Simulation summary

formula, symmetry, case, method, remark, result, observed
monoclinic Ag1 Au1 Pd3 Sn1, "Pm, no. 6", -, DFT-r2SCAN, -, "mean density of states in a window of roughly ±0.4 eV centred on E_F 0.295 states/eV per atom; highest Gamma-point phonon wavenumber of the calculated cell 190.0 cm^-1; E_mix (ref. Pd3Ag2Sn and Pd3Au2Sn, both Cmmm) -6.328 meV atom⁻¹", -
triclinic Br1 Cl3 Hf2 S4, "P1, no. 1", -, r2SCAN+D3(BJ), -, atomic volume 24.1 Å3/atom, -
monoclinic Pt2 S1 Se5 Zr1, "Cm, no. 8", -, r2SCAN+rVV10, -, lattice constant a 13.96 angstrom; b-axis length 3.704 angstrom; c 8.043 angstrom; ρ 7.499 g/cm³; average nearest-neighbor distance ⟨d_NN⟩ 2.495 angstrom; lattice angle β of the conventional cell 104.8 deg, -
tetragonal Al1 Cu2 In1 Te4, "I-42m, no. 121", -, DFT-PBEsol, -, atomic volume 28.2 Å3/atom, -
rhombohedral Bi1 Na1 O6 Sn2, "R3, no. 146", -, DFT-PBEsol, -, m_h* (harmonic average over directions) 1.700 m0; G_H 63.85 GPa; Hill-averaged Young's modulus 163.8 GPa; elastic tensor component C11 230.5 GPa; elastic tensor component C12 108.1 GPa, -
trigonal C3 Nb4 V2, "P-3m1, no. 164", -, DFT-PBEsol, -, atomic volume 12.8 Å3/atom, -
spinel ZnGa2O4, Fd-3m, at 6 GPa, DFT-PBEsol, -, "lowest zone-center optical phonon frequency (negative if imaginary) 126.6 cm^-1; isotropic average of the lattice thermal conductivity tensor at room temperature 28.59 W/m·K; isotopically pure lattice thermal conductivity κ_pure at room temperature, averaged over x, y and z 29.11 W/m·K", "ZnGa2O4 (spinel, Fd-3m) at ambient pressure: thermal conductivity 22.13 W/(m K) (single crystal, 298 K)"
LiFeSn2O6, R3, -, rigid-ion Morse (force field), not the ground state, atomic volume 11.0 Å3/atom, -
CaFe2Si2, I4/mmm, -2% uniaxial strain along [100], PBEsol+SOC, -, mean density of states in a window of roughly ±0.2 eV centred on E_F 0.866 states/eV per atom; maximum spin magnetic moment on a single atom 1.496 Bohr magnetons; maximum absolute site-resolved orbital moment m_orb 0.044 Bohr magnetons, -
BaBiAsO6, P312, on the lattice of SrBiAsO6, r2SCAN+D3(BJ), -, static k value 11.9, -
YVO4, I41/amd, -, DFT-HSE06, -, calculated energy band gap 4.45 eV, band gap 3.8 eV
orthorhombic Ba2 Cu1 Pt1, "Amm2, no. 38", -, DFT (LDA), -, formation energy from the elements -0.36 eV per atom, -
hexagonal Ca1 O1 Sr1 Te1, "P6_3mc, no. 186", -, HISS, -, bulk modulus B 43 GPa, -
trigonal Cs1 F6 Rb1 Te1, "P3, no. 143", ε_biax = +0.5% in the (0001) plane, DFT-HSE06, -, calculated energy band gap 6.26 eV, -
ZnLi3, I4/mmm, -, RPA@r2SCAN, doubtful: it includes the strain energy of another functional's geometry, formation energy from the elements -0.07 eV per atom, -
CdZn2HgSeTe3, Cm, -1% biaxial strain in the (001) plane, DFT-r2SCAN, -, E(ε) − E(0) 1.010 meV atom⁻¹; average of the two in-plane principal stresses (tension taken as positive) -0.540 GPa, -
orthorhombic LaScO3, -, "+2.4% strain along the [010] axis, no transverse cell relaxation", DFT-PBEsol, -, static k value 34.7, unstrained LaScO3 (Pnma): static permittivity 30 (298 K)
AgAu2Cu5, Cmmm, -, DFT (LDA), doubtful: it includes the strain energy of another functional's geometry, "E_mix (ref. Au3Cu5 and Ag3Cu5, both Cmmm) -17.16 meV atom⁻¹", -
trigonal N1 Ta1 V1, "P31m, no. 157", -, DFT-r2SCAN, -, 300 K lattice-scattering resistivity in the basal plane 46.39 micro-ohm cm; phonon contribution to the c-axis resistivity at room temperature 30.11 micro-ohm cm; electron-phonon coupling constant λ 0.388; electron mean free path at room temperature 4.656 nm, -
monoclinic O7 Si2 Sn1 Zr1, "C2, no. 5", -, MACE-MPA-0 (machine-learned potential), without LO-TO splitting, top zone-centre optical mode 976 cm^-1, -
trigonal Cl2 Pb2 Te1, "P-3m1, no. 164", -, WC, -, m_h* (harmonic average over directions) 0.586 m0; G_H 12.76 GPa; Hill-averaged Young's modulus 34.30 GPa; elastic tensor component C11 58.94 GPa; elastic tensor component C12 32.06 GPa, -
monoclinic Cs1 Li2 Rb1 S4 Sn2, "Cm, no. 8", -, DFT-PBEsol, -, atomic volume 27.2 Å3/atom, -
hexagonal Ge3 Sn1, "P-6m2, no. 187", -, DFT-HSE06, -, calculated energy band gap 0.00 eV, -
hexagonal Ti1 Zr2, "P6/mmm, no. 191", -, DFT-PBEsol, -, lowest zone-center optical phonon frequency (negative if imaginary) 80.64 cm^-1, -
tetragonal Ga1 Mg1 Ni2, "P4/mmm, no. 123", -, vdW-DF2, -, mean density of states in a window of roughly ±0.2 eV centred on E_F 0.619 states/eV per atom; average band velocity magnitude at E_F 4.653 10⁵ m/s; G_H 30.77 GPa; Hill-averaged Young's modulus 83.17 GPa; elastic tensor component C11 106.6 GPa; elastic tensor component C12 91.17 GPa, -
AlBAs2, Pmn21, -, AM05, -, formation energy from the elements -0.02 eV per atom, -
tetragonal Al3 Ca1 Fe2, "P4/mmm, no. 123", with the lattice vectors of CaRu2Al3, DFT-PBEsol, -, magnetic moment 0.55 μB per atom, -
monoclinic F5 V1, "Cc, no. 9", at 1.5 gigapascals, DD-r2SCANH, -, calculated minimum direct band gap 8.072 eV, -
orthorhombic CsPbBr3, "Pnma, no. 62", -, DFT-PBEsol, -, calculated minimum direct band gap 2.854 eV, -
monoclinic Ag2 Cd1 Ge1 S1 Se3, "Cm, no. 8", -, DFT-PBEsol, -, "highest Gamma-point phonon wavenumber of the calculated cell 338.3 cm^-1; E_mix (ref. Ag2CdGeS4 and Ag2CdGeSe4, both I-42m) 1.487 meV atom⁻¹", -
orthorhombic Mg1 Se3 Zn2, "Cmc2_1, no. 36", -, DFT-PBEsol, -, m_h* (harmonic average over directions) 0.336 m0; G_H 21.84 GPa; Hill-averaged Young's modulus 58.24 GPa; ν_VRH 0.334; polycrystalline longitudinal sound velocity 4.361 km/s, -
tetragonal In2 N4 Sn1 Zn1, "I-4, no. 82", with the lattice vectors of ZnGa2SnN4, DFT-PBEsol, without LO-TO splitting, top zone-centre optical mode 738 cm^-1, -